Calculated properties

When Ag2 Al1 (#65) (-1% uniaxial strain along [010]) is calculated with DFT (PBEsol), the DOS near EF (about ±0.2 eV) is 0.260 states/eV per atom.
We ran BEEF-vdW on TaNi6Cd (P4/mmm) (-3% biaxial strain in the (001) plane) and found that its DOS near EF (about ±0.2 eV) is 0.733 states/eV per atom, its total energy per atom referenced to zero strain is 18.04 meV per atom and its average in-plane stress (σxx + σyy)/2 (tensile > 0) is -7.814 GPa.
When B2 Co1 Mn1 (#26) (at 6 GPa) is calculated with DFT-LDA, the DOS near EF (about ±0.2 eV) is 0.911 states/eV per atom, the spin polarization ratio near the Fermi energy is 11.46 % and the maximum local spin moment is 0.551 μB.
We ran DFT (PBEsol) on Ge1 Mo1 Si2 Ti4 (#44) (+2.4% biaxial strain in the (001) plane, other dimensions held) and found that its DOS near EF (about ±0.2 eV) is 0.648 states/eV per atom, its total energy per atom referenced to zero strain is 16.18 meV per atom and its average in-plane stress (σxx + σyy)/2 (tensile > 0) is 6.939 GPa.
We ran r2SCAN+rVV10 on Ag2 Rh5 (#139) and found that its DOS near EF (about ±0.2 eV) is 1.098 states/eV per atom.
We ran r2SCAN meta-GGA on Fe2 Ir5 (#71) (remark: not the ground state) and found that its DOS near EF (about ±0.2 eV) is 0.886 states/eV per atom, its spin polarization ratio near the Fermi energy is 3.37 % and its maximum local spin moment is 2.953 μB.
When LaAuZn2Si (Imm2) is calculated with vdW-DF3-opt1, the DOS near EF (about ±0.2 eV) is 0.353 states/eV per atom.
We ran DFT-LDA on HfTi5Si4 (P4/m) and found that its DOS near EF (about ±0.2 eV) is 0.812 states/eV per atom.
We ran r2SCAN meta-GGA on Co4 Pt1 Ti5 (#123) and found that its DOS near EF (about ±0.2 eV) is 0.745 states/eV per atom, its spin polarization ratio near the Fermi energy is 34.55 % and its maximum local spin moment is 1.470 μB.
When Ag1 Nb1 Si2 (#129) is calculated with DFT-LDA, the DOS near EF (about ±0.2 eV) is 0.253 states/eV per atom.
We ran MS-PBEl on Ag1 Al1 Hf1 Pd1 (#216) and found that its DOS near EF (about ±0.2 eV) is 0.390 states/eV per atom and its Fermi velocity averaged over the Fermi surface is 5.409 10⁵ m/s.
When Ca2 Mg1 Ru2 (#71) is calculated with r2SCAN meta-GGA, the DOS near EF (about ±0.2 eV) is 0.316 states/eV per atom, the G_VRH is 32.43 GPa, the modulus of elasticity (Hill average) is 85.04 GPa, the Poisson's ratio (Voigt–Reuss–Hill average) is 0.311, the longitudinal sound velocity vl (polycrystalline) is 5.039 km s⁻¹ and the shear sound speed (polycrystalline) is 2.639 km s⁻¹.